Simulation summary

Within transition-state theory on HSE06-D3(BJ)//r2SCAN+rVV10 with a ωB97M-V cluster correction, the reaction Zn-O-H* + Zr(NMe2)4 → Zn-O-Zr(NMe2)3* + HNMe2 (next cycle's ligand exchange; following O-H* + ZnMe2 → O-ZnMe* + CH4 and then O-ZnMe* + H2O → O-Zn(OH)* + CH4; the grafted Zn is bonded to one O and one OH of the surface) on hydroxylated α-cristobalite SiO2(101) (single silanols, 4.9 OH/nm²) (1.63 nm² cell) (remark: r2SCAN+rVV10 missed its lab check on barriers; a barrierless path may exist; the products lie above the transition state) is found to have a log10 of the rate constant of crossing the barrier in s⁻¹ (from the adsorbed state, 100 °C) of 8.3, a log10 of the rate constant of crossing the barrier in s⁻¹ (from the adsorbed state, 200 °C) of 9.3, a log10 of the rate constant of crossing the barrier in s⁻¹ (from the adsorbed state, 300 °C) of 9.9 and a log10 of the rate constant of crossing the barrier in s⁻¹ (from the adsorbed state, 400 °C) of 10.3.